DFT results

[SevenNet-0 (machine-learned potential)] monoclinic Dy2KRbS4 (space group C2/m, No. 12), -3% biaxial strain in the (001) plane: volume = 25.9 Å³ per atom
[PBE] orthorhombic In5CuS4Se4 (space group Cmm2, No. 35), -4.5% uniaxial strain along [010]: volume = 26.8 Å³ per atom